Relaxed structures from a DFT study of these cases:
- the Ti-O pair (Ti on Nb's site and interstitial O) in Nb (Im-3m); 108-site supercell
- Ti on Nb's site in Nb (Im-3m); 108-site supercell
- interstitial O in Nb (Im-3m); 108-site supercell

They can include metastable forms, forms that only their symmetry keeps from distorting, and reference structures, such as a clean host or a free molecule. Many lattices were held, and may come from another functional. Learned potentials proposed many of the starting structures, and made any amorphous part.

A supercell with Ti in place of Nb (107 Nb and 1 Ti atoms), relaxed in r2SCAN:
108
Lattice="9.9038 -9.9038 0 0 9.9038 -9.9038 9.9038 0 9.9038" pbc="T T T"
Nb 8.26 1.657 -8.26
Nb 4.954 4.948 -8.251
Nb 1.646 8.255 -8.251
Ti 6.603 0 -6.603
Nb 9.866 0 -6.603
Nb 3.301 3.301 -6.603
Nb 6.603 3.264 -6.603
Nb 0 6.603 -6.603
Nb 3.302 6.603 -6.603
Nb 11.55 -1.648 -4.954
Nb 11.55 1.648 -4.954
Nb 4.954 4.948 -4.954
Nb 8.251 4.948 -4.954
Nb 1.651 4.952 -4.953
Nb 8.26 -1.657 -4.945
Nb 4.945 1.657 -4.945
Nb 8.26 1.657 -4.945
Nb 4.948 8.249 -4.948
Nb 6.603 -3.301 -3.301
Nb 9.908 -3.305 -3.298
Nb 3.301 0 -3.301
Nb 6.603 0 -3.339
Nb 9.904 0 -3.301
Nb 13.206 0 -3.302
Nb 3.298 3.305 -3.298
Nb 6.603 3.301 -3.301
Nb 9.908 3.305 -3.298
Nb 3.302 6.603 -3.302
Nb 6.603 6.603 -3.302
Nb 8.252 -4.952 -1.651
Nb 11.554 -4.952 -1.651
Nb 4.954 -1.648 -1.655
Nb 8.251 -1.648 -1.655
Nb 11.554 -1.649 -1.651
Nb 1.651 1.649 -1.651
Nb 4.954 1.648 -1.655
Nb 8.251 1.648 -1.655
Nb 11.554 1.649 -1.651
Nb 4.953 4.952 -1.651
Nb 8.252 4.952 -1.651
Nb 11.554 4.952 -1.651
Nb 14.858 -1.648 -1.646
Nb 14.858 1.648 -1.646
Nb 8.251 8.255 -1.646
Nb 6.603 -6.603 0
Nb 9.908 -6.599 -0.004
Nb 3.302 -3.3 0.001
Nb 6.603 -3.3 0.001
Nb 9.903 -3.3 0.001
Nb 13.201 -3.305 -0.004
Nb 0 0 0
Nb 3.302 0 0.001
Nb 6.603 0 0.003
Nb 9.903 0 0.001
Nb 13.205 0 0
Nb 16.506 0 0.037
Nb 3.302 3.3 0.001
Nb 6.603 3.3 0.001
Nb 9.903 3.3 0.001
Nb 13.201 3.305 -0.004
Nb 6.603 6.603 0
Nb 9.908 6.599 -0.004
Nb 4.948 -1.654 1.647
Nb 8.257 -1.654 1.647
Nb 14.849 -1.657 1.644
Nb 18.164 -1.657 1.644
Nb 4.948 1.654 1.647
Nb 8.257 1.654 1.647
Nb 14.849 1.657 1.644
Nb 11.55 -8.255 1.653
Nb 8.251 -4.956 1.653
Nb 11.554 -4.952 1.652
Nb 14.858 -4.948 1.653
Nb 11.559 -1.648 1.653
Nb 11.559 1.648 1.653
Nb 8.251 4.956 1.653
Nb 11.554 4.952 1.652
Nb 9.904 -6.603 3.301
Nb 13.206 -6.603 3.301
Nb 6.603 -3.298 3.301
Nb 9.903 -3.3 3.301
Nb 13.205 -3.301 3.301
Nb 16.506 -3.264 3.301
Nb 3.305 0 3.301
Nb 6.603 0 3.301
Nb 9.901 0 3.301
Nb 13.242 0 3.301
Nb 6.603 3.298 3.301
Nb 9.903 3.3 3.301
Nb 14.858 -4.948 4.95
Nb 18.155 -4.948 4.95
Nb 11.559 -1.648 4.95
Nb 11.559 1.648 4.95
Nb 14.852 -8.249 4.956
Nb 11.554 -4.952 4.951
Nb 8.257 -1.654 4.956
Nb 14.849 -1.657 4.959
Nb 8.257 1.654 4.956
Nb 13.206 -6.603 6.602
Nb 16.506 -6.603 6.602
Nb 9.903 -3.3 6.602
Nb 13.201 -3.305 6.606
Nb 6.603 0 6.599
Nb 9.903 0 6.602
Nb 9.903 3.3 6.602
Nb 18.155 -8.255 8.258
Nb 14.857 -4.952 8.253
Nb 11.554 -1.649 8.253

A supercell with Ti in place of Nb and interstitial O (107 Nb, 1 O and 1 Ti atoms), relaxed in r2SCAN:
109
Lattice="9.9038 -9.9038 0 0 9.9038 -9.9038 9.9038 0 9.9038" pbc="T T T"
Nb 4.927 5.039 -8.278
Nb 8.196 1.655 -8.196
Nb 1.64 8.248 -8.249
Nb 9.873 -0.032 -6.603
O 6.603 1.588 -6.603
Nb 3.317 3.325 -6.603
Nb 6.603 3.673 -6.603
Nb 3.297 6.645 -6.603
Nb 11.544 -1.656 -4.956
Nb 5.009 1.655 -5.009
Nb 8.196 1.655 -5.009
Nb 1.659 4.94 -4.956
Nb 8.282 -1.731 -4.923
Nb 11.508 1.643 -4.95
Nb 4.927 5.039 -4.927
Nb 8.278 5.039 -4.927
Nb 4.936 8.316 -4.936
Nb 9.905 -3.335 -3.3
Nb 13.207 -3.294 -3.303
Nb 6.603 -0.032 -3.332
Nb 9.897 -0.021 -3.308
Nb 13.198 0 -3.294
Nb 3.302 3.299 -3.302
Nb 6.603 3.325 -3.317
Nb 9.903 3.299 -3.302
Nb 13.197 3.276 -3.293
Nb 6.603 6.645 -3.297
Nb 11.554 -4.974 -1.651
Nb 4.956 -1.656 -1.661
Nb 8.249 -1.656 -1.661
Nb 11.554 -1.665 -1.651
Nb 1.651 1.628 -1.651
Nb 4.95 1.643 -1.697
Nb 8.255 1.643 -1.697
Nb 11.554 1.628 -1.651
Nb 4.956 4.94 -1.659
Nb 8.249 4.94 -1.659
Nb 11.554 4.93 -1.651
Nb 8.249 -4.963 -1.643
Nb 14.86 -1.656 -1.64
Nb 14.854 1.643 -1.604
Nb 8.249 8.248 -1.64
Nb 6.603 -6.578 0.016
Nb 9.903 -6.605 0.001
Nb 3.303 -3.294 0.001
Nb 6.603 -3.259 -0.004
Nb 9.902 -3.294 0.001
Nb 13.203 -3.335 -0.002
Nb 3.294 0 -0.007
Nb 6.603 0.027 -0.027
Nb 9.911 0 -0.007
Nb 13.212 -0.021 0.007
Nb 16.506 -0.032 0.031
Nb 3.293 3.276 -0.008
Nb 6.603 3.276 -0.028
Nb 9.912 3.276 -0.008
Nb 13.206 3.299 0.001
Nb 6.603 6.565 -0.004
Nb 9.905 6.569 -0.002
Nb 9.897 9.883 0.007
Nb 11.508 -8.261 1.648
Nb 14.847 -4.998 1.642
Nb 8.278 -4.865 1.626
Nb 14.827 -1.731 1.621
Nb 18.186 -1.731 1.621
Nb 4.936 -1.588 1.635
Nb 8.269 -1.588 1.635
Nb 11.601 1.643 1.648
Nb 4.943 1.66 1.641
Nb 8.263 1.66 1.641
Nb 8.262 4.905 1.642
Nb 11.546 -4.963 1.655
Nb 11.565 -1.656 1.655
Nb 14.913 1.655 1.708
Nb 11.563 4.94 1.655
Nb 13.178 -9.876 3.301
Nb 9.888 -6.578 3.301
Nb 13.177 -6.628 3.301
Nb 16.506 -3.366 3.301
Nb 9.908 -3.259 3.301
Nb 13.201 -3.339 3.301
Nb 6.603 -3.161 3.301
Ti 16.506 -0.366 3.301
Nb 6.603 0.032 3.301
Nb 9.931 0.027 3.301
Nb 13.236 -0.032 3.301
Nb 6.603 3.294 3.301
Nb 9.932 3.276 3.301
Nb 9.908 6.565 3.301
Nb 11.546 -4.963 4.948
Nb 11.565 -1.656 4.948
Nb 14.846 -8.244 4.961
Nb 14.847 -4.998 4.961
Nb 18.166 -4.998 4.961
Nb 14.827 -1.731 4.981
Nb 8.269 -1.588 4.968
Nb 11.601 1.643 4.954
Nb 8.263 1.66 4.961
Nb 16.506 -9.876 6.63
Nb 16.506 -6.628 6.631
Nb 9.902 -3.294 6.601
Nb 13.203 -3.335 6.604
Nb 16.506 -3.339 6.607
Nb 9.911 0 6.61
Nb 13.212 -0.021 6.596
Nb 9.912 3.276 6.611
Nb 18.159 -8.261 8.299
Nb 14.86 -4.963 8.261
Nb 11.554 -1.665 8.253

A supercell with Ti in place of Nb and interstitial O (107 Nb, 1 O and 1 Ti atoms), relaxed in r2SCAN:
109
Lattice="9.9038 -9.9038 0 0 9.9038 -9.9038 9.9038 0 9.9038" pbc="T T T"
Nb 9.915 0 -9.86
Nb 6.61 3.293 -9.89
Nb 3.305 6.6 -9.9
Nb 1.65 8.242 -8.25
Nb 8.269 1.683 -8.246
Nb 4.958 4.962 -8.247
Nb 13.158 0 -6.604
Nb 3.315 3.293 -6.595
Nb 6.579 3.373 -6.626
Nb 3.294 6.603 -6.596
Ti 6.713 0 -6.492
Nb 9.83 0 -6.548
Nb 11.536 -1.681 -4.955
O 8.237 0 -4.968
Nb 11.536 1.681 -4.955
Nb 1.652 4.904 -4.956
Nb 8.246 5.09 -4.959
Nb 8.259 -2.061 -4.946
Nb 4.959 1.683 -4.936
Nb 8.259 2.061 -4.946
Nb 4.943 4.996 -4.949
Nb 4.913 8.281 -4.947
Nb 6.657 0 -3.375
Nb 9.838 0 -3.367
Nb 9.931 -3.396 -3.274
Nb 13.193 -3.297 -3.303
Nb 3.345 0 -3.29
Nb 13.155 0 -3.294
Nb 16.493 0 -3.294
Nb 3.302 3.303 -3.298
Nb 13.193 3.297 -3.303
Nb 6.566 3.396 -3.27
Nb 9.931 3.396 -3.274
Nb 6.581 6.671 -3.285
Nb 11.55 -4.975 -1.655
Nb 4.955 -1.662 -1.651
Nb 8.25 -1.681 -1.669
Nb 11.55 -1.658 -1.655
Nb 4.955 1.662 -1.651
Nb 8.25 1.681 -1.669
Nb 11.55 1.658 -1.655
Nb 11.55 4.975 -1.655
Nb 8.249 -5 -1.649
Nb 14.848 -1.635 -1.629
Nb 1.659 1.637 -1.643
Nb 14.848 1.635 -1.629
Nb 4.951 4.98 -1.646
Nb 8.249 5 -1.649
Nb 8.252 8.284 -1.618
Nb 9.911 0 -0.051
Nb 9.907 -6.601 0.001
Nb 13.209 -6.6 0.004
Nb 6.609 -3.301 -0.007
Nb 9.902 -3.297 -0.013
Nb 13.204 -3.298 -0.001
Nb 16.514 -3.293 0.013
Nb 3.306 0 0.004
Nb 6.601 0 -0.048
Nb 13.216 0 0.011
Nb 6.609 3.301 -0.007
Nb 9.902 3.297 -0.013
Nb 13.204 3.298 -0.001
Nb 9.907 6.601 0.001
Nb 16.516 0 0.069
Nb 8.256 -4.908 1.642
Nb 11.559 -4.924 1.65
Nb 4.944 -1.641 1.643
Nb 8.258 -1.623 1.612
Nb 11.576 -1.635 1.643
Nb 4.944 1.641 1.643
Nb 8.258 1.623 1.612
Nb 11.576 1.635 1.643
Nb 8.256 4.908 1.642
Nb 11.559 4.924 1.65
Nb 11.554 -8.242 1.654
Nb 14.862 -4.962 1.657
Nb 14.873 -1.651 1.668
Nb 18.173 -1.683 1.657
Nb 14.873 1.651 1.668
Nb 13.198 -6.603 3.307
Nb 9.935 -6.507 3.265
Nb 16.483 -3.373 3.278
Nb 13.219 -3.293 3.309
Nb 6.586 -3.233 3.285
Nb 9.92 -3.232 3.28
Nb 6.595 0 3.293
Nb 9.911 0 3.288
Nb 13.274 0 3.311
Nb 6.586 3.233 3.285
Nb 9.92 3.232 3.28
Nb 9.935 6.507 3.265
Nb 18.15 -5.09 4.945
Nb 11.556 -4.904 4.948
Nb 14.817 -8.281 4.957
Nb 14.847 -4.996 4.954
Nb 14.862 -1.683 4.968
Nb 8.252 -1.627 4.95
Nb 11.587 -1.619 4.95
Nb 8.252 1.627 4.95
Nb 11.587 1.619 4.95
Nb 16.485 -6.671 6.618
Nb 16.47 -3.396 6.634
Nb 13.206 -3.303 6.605
Nb 9.912 -3.234 6.611
Nb 9.909 0 6.608
Nb 9.912 3.234 6.611
Nb 18.156 -8.284 8.286
Nb 14.855 -4.98 8.257
Nb 11.562 -1.637 8.261

A supercell with Ti in place of Nb and interstitial O (107 Nb, 1 O and 1 Ti atoms), relaxed in r2SCAN:
109
Lattice="9.9038 -9.9038 0 0 9.9038 -9.9038 9.9038 0 9.9038" pbc="T T T"
Nb 8.26 1.607 -8.26
Nb 5.018 4.932 -8.267
Nb 1.744 8.285 -8.282
Nb 9.908 -0.025 -6.603
Nb 6.628 3.23 -6.603
Nb 3.344 3.3 -6.603
Nb 9.877 3.267 -6.603
Nb 0.404 6.6 -6.603
Nb 3.44 6.603 -6.603
Nb 8.262 -1.718 -5.003
Nb 11.548 1.64 -4.959
Nb 4.945 1.652 -4.952
Nb 11.648 -1.619 -4.923
Nb 8.26 1.607 -4.945
Nb 1.743 4.922 -4.921
Nb 5.018 4.932 -4.938
Nb 8.252 4.933 -4.945
Nb 5.016 8.264 -4.933
Nb 9.935 -3.304 -3.313
Nb 6.593 -0.004 -3.345
Nb 9.913 -0.003 -3.307
Nb 13.23 0.002 -3.303
Nb 0.006 3.302 -3.303
Nb 3.319 3.311 -3.297
Nb 6.614 3.291 -3.295
Nb 9.894 3.297 -3.291
Nb 13.184 3.306 -3.304
Nb 3.349 6.607 -3.296
Nb 6.633 6.602 -3.269
Nb 9.875 6.603 -3.27
Nb 8.252 -4.957 -1.695
Nb 11.551 -4.944 -1.659
Nb 11.551 -1.651 -1.661
Nb 4.958 -1.649 -1.665
Nb 8.253 -1.647 -1.703
Nb 8.249 1.647 -1.66
Nb 4.958 1.651 -1.656
Nb 11.55 1.653 -1.654
Nb 14.862 -1.649 -1.636
Nb 1.646 1.653 -1.647
Nb 14.862 1.651 -1.645
Nb 8.252 4.947 -1.606
Nb 4.957 4.96 -1.64
Nb 11.551 4.96 -1.642
Nb 8.253 8.257 -1.598
Nb 9.894 -6.607 -0.011
Nb 13.184 -6.598 0.003
Nb 3.349 -3.297 -0.005
Nb 6.633 -3.302 -0.032
Nb 9.875 -3.301 -0.031
Nb 13.157 -3.3 -0.008
Nb 16.478 -3.299 0.018
Nb 0.009 -0.003 0.006
Nb 3.326 0.002 0.002
Nb 6.616 0.005 -0.01
Nb 9.889 0.008 -0.011
Nb 13.181 0.005 0
Nb 16.497 -0.004 0.043
Nb 6.592 3.302 0.004
Nb 9.91 3.302 0.001
Nb 13.223 3.311 -0.005
Nb 9.935 6.599 0.012
Nb 8.252 -4.971 1.644
Nb 11.49 -4.966 1.636
Nb 14.763 -4.975 1.624
Nb 5.016 -1.639 1.632
Nb 8.257 -1.649 1.637
Nb 11.492 -1.63 1.635
Nb 14.75 -1.619 1.616
Nb 8.254 1.694 1.643
Nb 11.647 4.922 1.62
Nb 11.548 -8.264 1.658
Nb 18.165 -1.718 1.702
Nb 4.953 1.662 1.652
Nb 11.552 1.66 1.656
Nb 14.849 1.652 1.65
Nb 8.251 5.001 1.706
Nb 13.161 -6.607 3.301
Nb 16.475 -6.592 3.301
Nb 6.629 -3.304 3.301
Nb 9.879 -3.303 3.301
Nb 13.065 -3.296 3.301
Nb 16.102 -3.284 3.301
O 18.155 -3.305 3.301
Nb 3.354 0.004 3.301
Nb 6.631 0.027 3.301
Nb 9.871 0.026 3.301
Nb 13.184 0.011 3.301
Ti 16.473 -0.015 3.301
Nb 9.931 3.311 3.301
Nb 18.154 -4.903 4.896
Nb 11.552 1.66 4.947
Nb 14.857 -8.242 4.951
Nb 11.49 -4.966 4.967
Nb 14.763 -4.975 4.979
Nb 8.257 -1.649 4.965
Nb 11.492 -1.63 4.968
Nb 14.75 -1.619 4.986
Nb 8.254 1.694 4.959
Nb 16.519 -9.899 6.613
Nb 16.496 -6.602 6.598
Nb 13.157 -3.3 6.611
Nb 16.478 -3.299 6.585
Nb 9.889 0.008 6.614
Nb 13.181 0.005 6.602
Nb 14.861 -4.944 8.242
Nb 18.153 -8.257 8.262
Nb 11.551 -1.651 8.264
Nb 16.518 -6.613 9.897
